When vacant O site near the boundary between non-crystalline HfO2 and non-crystalline InGaZn4O7 (mixed Hf/Zn coordination (2 Hf, 1 Zn), 1.0 Å inside a-HfO2 from interface 1) is calculated with HISS (remark: one site in one model; one charge is only metastable; the defect moves or rebonds away from this site; not converged with the cell's size; a lower structure may be missing; the same calculation in HSE06 missed its lab check), the thermodynamic transition level ε(+2/0) relative to the valence band maximum of amorphous InGaZn4O7 is 4.61 eV. When oxygen-vacancy–hydrogen complex near the interface of an amorphous Al2O3 film on amorphous InGaZn4O7 (depth in a-InGaZn4O7 = 6.4 Å, relative to interface 1) is calculated with HISS (remark: one site in one model; a metastable level in HSE06; the passivant doesn't stay bonded at the defect; includes a wider rearrangement of the stack; the same calculation in HSE06 missed its lab check), the thermodynamic transition level ε(+2/+1) relative to the valence band maximum of amorphous InGaZn4O7 is 2.10 eV.